Simulation summary

C substituting for Si at the coincidence interface of C54 TiSi2(001) with Si-terminated 3C-SiC(111), substituting on the most compressed Si site, one solute atom per 0.59 nm², matched at 3:7 surface cells, rotated by 10.7°, SiC strained by 1.6% and 1%, with a the shortest axis and c the longest by DFT-r2SCAN (remark: not checked against measurements; an idealized interface, with no sites tried inside the SiC) → solute segregation energy, referenced to a substitutional site in bulk TiSi2 (negative values favour segregation) -1.18 eV
low-density amorphous structure of InGaZnO4 at 4.75 grams per cubic centimetre, O atom (bonded to 1 In, 1 Ga and 1 Zn; 3.39 Å from the defect) at an O vacancy holding one H (charge +1; as H on metal; the missing O was bonded to 2 Ga and 1 Zn; nearest metals Zn at 2.0 Å, Ga at 2.5 Å, Ga at 3.3 Å, In at 3.6 Å and In at 3.7 Å) by DFT-r2SCAN (remark: not checked against measurements; a learned potential made the glass; includes a lasting rearrangement of the glass; without the cell's charged background, about 0.2 eV higher per unit of positive charge; with the core hole its sign may differ) → initial-state contribution to the O 1s binding energy shift from the average over O atoms in the defect-free film -0.21 eV, initial-state ΔBE(O 1s) vs. the same atom without the defect -0.36 eV
Ti(OMe)4 adsorbed on a free monolayer of MoS2, non-dissociative adsorption, θ = 0.72 nm⁻² by r²SCAN+rVV10 → surface deformation energy 0.00 eV, adsorbate contribution to the deformation energy 0.06 eV, interaction energy between the deformed adsorbate and the deformed surface -0.69 eV, nonlocal correlation contribution to the adsorption energy (dispersion) -0.48 eV
hydrogen interstitial (H_i) in a-In-Sn-Zn-O with In:Sn:Zn = 3:1:2, simulation cell of 145 atoms, sample ID 4, Fermi level at the conduction band bottom, energies vs. ½H2 by HISS (remark: a learned potential made the glass; the activation energy is too high, to judge by measurements) → sum of the lowest formation energy and the long-range migration barrier, charge +1 0.25 eV
rutile TiO2 with 2 Sn for Ti in 8 formula units, one quasi-random cell, stress-free, space group P1, the ideal rutile cell's axes a ≤ b by DFT (LDA) (remark: not checked against measurements; functionals disagree on how polar it is; the cell is polar, so this may be a frozen ferroelectric's response; undoped rutile TiO2 comes out much too soft; includes local shifts around the defects) → P_ionic from formal oxidation states 4.6 μC cm⁻²
an O vacancy near the interface of SiO2 on Si(111), 5.1 Å into the amorphous SiO2 from interface 2, at a site bonded to 2 Si by HISS (remark: one site in one model; shallow levels aren't counted) → charge state of lowest formation energy over the whole Si band gap 0.00 e
YAgSi in P-62m, no. 189, r2SCAN-optimized geometry by LAK + Boltzmann transport with a constant mean free path (remark: the same calculation in r2SCAN missed its lab check; so anisotropic that a polycrystal's value can lie far from the mean) → 295 K ordinary Hall coeff. (low field, B along a, − for electrons, + for holes) -54.9 ×10⁻¹⁰ m³/C, initial slope dρ_H/dB of the ordinary Hall resistivity at 295 K for B ∥ c (negative if electron-like) 83.9 ×10⁻¹⁰ m³/C, ordinary Hall coefficient R_0 in the weak-field limit at 295 K, averaged over directions (negative for electron-like carriers) -8.62 ×10⁻¹⁰ m³/C
4H-SiC in P63mc, Ge on C's site, 4H polytype, hexagonal (h) C site, neutral, 1e20 defects/cm³, averaged over directions by PBEsol (partly with r²SCAN force constants) + T-matrix and Boltzmann transport (remark: the same calculation in r2SCAN missed its lab check) → lattice thermal conductivity (LTC) at T = 200 K 277 W/(m K), lattice thermal conductivity (LTC) at T = 400 K 125 W/(m K), lattice thermal conductivity (LTC) at T = 600 K 85.9 W/(m K)
clean W(110), reaction [C5H14NSi]* + Hf(MeCp)2Me(OMe) → Me* + [C5H14NSi]Hf(MeCp)2(OMe)* (Hf(MeCp)2Me(OMe) = methoxo(methyl)bis(methylcyclopentadienyl)hafnium) at a full inhibitor layer of (dimethylamino)trimethylsilane (bound by SiMe3(NMe2) → SiC5H14N* + ½ H2; 2.0 per nm²), supercell area of 1.48 nm² by r²SCAN+rVV10 (remark: not checked against measurements; other bonds change too) → reaction energy from the separated reactants to the adsorbed products -0.05 eV
Si0.5Ge0.5(100)-(2×1) slab whose dimer atoms each carry one H, surface Si atom (bonded to Si and 2 Ge, and to Zr of the adsorbate; 0.1 Å above the adsorbate-free surface's top heavy atom) beside the adsorbed product of the step Si-H* + Zr(NMe2)4 → Si-Zr(NMe2)3* + HNMe2, adsorption density 0.82 nm⁻² by r²SCAN ΔSCF on r²SCAN+rVV10 geometries (remark: its lab check passed, but had no case like this; one random arrangement of the alloy; the product may have lower forms) → Si 2p3/2 core ionization energy (relative to the vacuum level of the surface with no adsorbate, calibrated using one experimental peak) 103.53 eV, ΔE_B(Si 2p3/2) relative to the substrate line -0.42 eV, initial-state term of ΔE_B(Si 2p3/2) relative to the substrate line -0.43 eV, final-state term of ΔE_B(Si 2p3/2) relative to the substrate peak 0.01 eV
Ru(EtCp)2 adsorbed on Ru(10-15) by rev-vdW-DF2 → nearest-neighbor distance from adsorbate Ru to surface Ru 2.68 Å, d(C_ads–Ru_surf), shortest 2.11 Å, d(H_ads–Ru_surf), shortest 1.89 Å, length of the longest C-C bond within the adsorbed species 1.53 Å, largest Ru-C bond length inside the adsorbate 2.32 Å, Ru–H bond length in the adsorbate 1.89 Å
amorphous SiO2 with 4.1 OH per nm², etch step (*O)Si(OH)3 + H2O(g) → *OH + Si(OH)4(g) (H2O breaking the last Si-O back bond, with a neighbouring group of the surface as the proton's relay; once the site has reacted with 2 H2O), at the Si that starts bonded to O at 1.61, O at 1.61, O at 1.63 and O at 1.65 Å, whose 1.63 Å bond breaks, 1.45 nm² cell by r²SCAN+rVV10 (remark: this method missed its lab check on barriers; one patch of a glass that a learned potential made; one site of one small amorphous model; the surface is metastable, as it has a lower form) → activation energy E_a with respect to the adsorbed reactant state 1.39 eV, energy of the transition state with respect to the infinitely separated reactants 0.60 eV, E(TS) − E(adsorbed products) 0.92 eV, overall reaction barrier, taken as the greatest climb from any state to a later one on the energy profile including desorption 1.59 eV
the gas-phase dissociation CoCp(CO)(PH3)⁺ → Co(CO)(PH3) + Cp⁺ by ωB97M-V//ωB97X-D3(BJ) (remark: not checked against measurements; the double hybrid and the other functionals disagree) → reaction energy for dissociation at 0 K 5.42 eV
antiparallel PtS2 homobilayer with an interlayer registry midway between AbC AcB and AbC BaC, planes listed from the bottom, A/B/C for anions, vertical displacement field given as D/ε0, positive values point upward, atomic coordinates frozen by rev-vdW-DF2 (remark: not checked against measurements) → stacking energy with respect to AbC AcB at -2 V/nm 23.89 meV per unit cell, stacking energy with respect to AbC AcB at -1 V/nm 24.57 meV per unit cell, stacking energy with respect to AbC AcB at -0.4 V/nm 24.97 meV per unit cell, stacking energy with respect to AbC AcB at 0 V/nm 25.22 meV per unit cell, stacking energy with respect to AbC AcB at 0.4 V/nm 25.47 meV per unit cell, stacking energy with respect to AbC AcB at 1 V/nm 25.84 meV per unit cell
BaZnSi in P6_3/mmc, no. 194, r2SCAN-optimized geometry by DFT-PBEsol → areal ballistic conductance for transport normal to the (0001) plane 0.0994 ×10¹⁵ S/m², areal ballistic conductance for transport normal to the (10-10) plane 0.199 ×10¹⁵ S/m², areal ballistic conductance for transport normal to the (11-20) plane 0.200 ×10¹⁵ S/m², areal ballistic conductance for transport normal to the (10-11) plane 0.192 ×10¹⁵ S/m²
the gas-phase dissociation Mg(allyl)2⁺ → Mg(allyl) + allyl⁺ by ωB97M-V//ωB97X-D3(BJ) (remark: not checked against measurements) → reaction energy for dissociation at 0 K 3.08 eV
the aqueous oxidation of the Ge-Si bond of GeH2(SiH3)-SiH3 (a cluster model of SiGe) by HO2⁻, 6 further explicit waters, etchant at 1 mol/L, multistep oxidation by ωB97M-V/C-PCM//B3LYP-D4 (remark: this method missed its lab check; the change with temperature is unreliable; ωB97M-V's barriers for Ge and SiGe are far above those from measured etch rates) → log10 of the reaction rate per bond in 1/s from the Eyring equation at 80 °C with 1 M etchant 4.7
cleavage of the CH2FCHF–F bond in gas-phase CH2FCHF2, parent molecule: 1,1,2-trifluoroethane by r²SCAN-D4//ωB97X-D3(BJ) (remark: not checked against measurements) → bond dissociation energy at 0 K 4.88 eV
SrTiO3(001) (tetragonal phase, TiO2 termination, no adsorbates), etch step COF2(g) → COF (on 1 O and 1 Ti) + F (on 1 Ti) (COF2 breaking its C-F bond), cell area 1.21 nm² by HSE06-D3(BJ)//r²SCAN+rVV10 (remark: not checked against measurements) → reaction energy from the separated reactants to the product -2.97 eV
isolated neutral Ar–Pt atom pair, lowest-energy state found, with respect to the isolated atoms by scalar-relativistic PBE0 (remark: not checked against measurements) → pair potential V(r) at r = 0.3 Å 8112.3 eV, pair potential V(r) at r = 0.35 Å 5448.2 eV, pair potential V(r) at r = 0.4 Å 3769.6 eV, pair potential V(r) at r = 0.45 Å 2662.4 eV, pair potential V(r) at r = 0.5 Å 1925.2 eV, pair potential V(r) at r = 0.6 Å 1076.3 eV
H2 adsorbed on (110)-oriented Mo precovered with ethylbenzene at 2.3 × 10¹⁴ molecules/cm², 1.75 nm² cell, PhEt: ethylbenzene by rev-vdW-DF2 (remark: this method missed its lab check on clean surfaces; it may split as it lands; the clean surface's cell may differ in width) → ΔΔE_ads vs. clean surface (positive = weaker binding) -0.02 eV
CuAl in C2/m, no. 12, missing Cu atom (v_Cu), lattice parameter β = 125 deg by DFT-r2SCAN (remark: not checked against measurements) → migration volume along b 2.6 Å3, Vineyard attempt frequency along b 22 THz, absolute value of the imaginary vibrational frequency of the transition state for the hop along b 3.3 THz
bare Cu(111), inhibitor layer of butylsilane (bound by SiH3(nBu) → SiC4H11* + ½ H2), 1.48 nm² cell by RPBE//r²SCAN+rVV10 (remark: r2SCAN+rVV10 missed its lab check on layers' densities and losses) → reaction energy per added molecule from 0 to 0.7 per nm² 0.37 eV, reaction energy per added molecule from 0.7 to 1.3 per nm² 0.43 eV, reaction energy per added molecule from 1.3 to 2 per nm² 0.38 eV, reaction energy per added molecule from 2 to 2.7 per nm² 0.73 eV, reaction energy per added molecule from 2.7 to 3.4 per nm² -0.02 eV, reaction energy per added molecule from 3.4 to 4 per nm² 1.09 eV
β-trisilicon tetranitride in P6_3/m, no. 176, N-site Se (Se_N), N sublattice position coordinated by 3 Si atoms, mean separation 1.74 Å, total spin magnetization 0 μB (charge state -1), 1 μB (charge state -2), metastable state of the -1 defect by DFT-r2SCAN (remark: it has rearranged away from the named sites; one charge is never the lowest (negative U); from an extrapolated curve; such barriers missed their lab check, and real ones can be far lower) → classical electron trapping barrier from configuration-coordinate potential energy curves, defect charge -1 before capture 0.02 eV
the gas-phase abstraction WH2Cp2 + NH2 → WHCp2 + NH3 by ωB97X-D3(BJ) → Hirshfeld atomic charge of tungsten in product 1 0.20 e, N-H distance (new bond, second product) 1.01 Å, N–H Mayer bond order in the second product (new bond) 1.00, Hirshfeld charge of the nitrogen atom in the second product -0.33 e
BaRu3Sn6 in Cmcm, r2SCAN structure, axes c < a < b by HSE06 + Boltzmann transport with a constant mean free path (remark: the same calculation in r2SCAN missed its lab check; so anisotropic that a polycrystal's value can lie far from the mean) → apparent carrier concentration from the magnitude of the mean Hall coefficient at 295 K 0.606 ×10²² cm⁻³, Hall mobility per nm of mean free path at 295 K 2.74 cm²/(V s)
clean TiN(100), reaction RuO4 → RuO3* + O* at a full inhibitor layer of CF3COOH (bound by CF3COOH → C2O2F3* + ½ H2; 5.6 per nm²), cell footprint 1.78 nm², gas pressure set to 10 Pa by transition-state theory on rev-vdW-DF2//r²SCAN+rVV10 (remark: not checked against measurements; from a constrained structure, not a true saddle; its electronic state is in doubt; other bonds change too; the inhibitors move aside, over an unknown barrier; the product can fall back, so it assumes a further step that takes 1 s; the top may be a constrained point on the way into the layer; with estimated vibrations) → log10 of the net rate per site in s⁻¹ at 150 °C, ignoring competing reactions -29.1, log10 of the net rate per site in s⁻¹ at 250 °C, ignoring competing reactions -23.7, log10 of the net rate per site in s⁻¹ at 350 °C, ignoring competing reactions -21.4
AlSb (aluminium antimonide), Cl in an interstitial position (Cl_i), under the most favourable growth conditions for the dopant, Δμ_Cl = -2.31 eV relative to the elemental phase by r²SCAN+rVV10 with HSE06 band edges (remark: a lower state may be missing; not checked against measurements) → E_f(q = 0, E_F = E_VBM) 3.13 eV, E_f(q = -1, E_F = E_VBM) 3.24 eV, formation energy (E_F = E_g/2) 2.36 eV
InP (indium(III) phosphide) by DFT-r2SCAN → phonon f_max 10.4 THz, slow S-wave velocity V_S2 averaged over propagation directions 2.57 km/s, angle-averaged fast transverse acoustic (FTA) wave speed 3.00 km/s, compressional wave speed averaged over propagation directions 5.02 km/s
AlN (aluminium nitride), Al-site Cd (Cd_Al), net magnetization 2 μB (q = +1), 1 μB (q = 0) by DFT-r2SCAN (remark: such values missed their lab check) → lattice relaxation energy in charge state +1, starting from the relaxed structure of charge state 0 0.36 eV, HR factor, q = +1, starting at the q = 0 geometry 5.5, effective phonon energy ħΩ in charge state +1, along the +1/0 configuration coordinate 44 meV, lattice relaxation energy in charge state 0, starting from the relaxed structure of charge state +1 0.40 eV, HR factor, q = 0, starting at the q = +1 geometry 5.8, effective phonon energy ħΩ in charge state 0, along the +1/0 configuration coordinate 50 meV
Rh interstitial in a-Ti42Si8N50, largest-void insertion with ionic relaxation, mean of the per-site values by DFT-r2SCAN (remark: a learned potential made the glass) → Q_B(Rh) at the TS of the lowest-E_a hop -0.47 e, QTAIM atomic volume of Rh at the saddle point of the hop with the smallest migration barrier 19.4 Å3, magnetic moment of Rh at the saddle point of the lowest-barrier hop 0.0 μ_B, nearest-neighbor distance of Rh at the saddle point of the lowest-barrier hop 2.10 Å
gas-phase reaction Nb(OMe)5 + H2O → Nb(OH)(OMe)4 + MeOH by PBE0-D3(BJ) → transition-state imaginary wavenumber (magnitude) 811 1/cm, transition-state O-H bond length (bond being broken) 1.188 Å, transition-state Nb-O bond length (bond being broken) 2.183 Å, r‡(O···H), forming 1.222 Å, r‡(Nb···O), forming 2.218 Å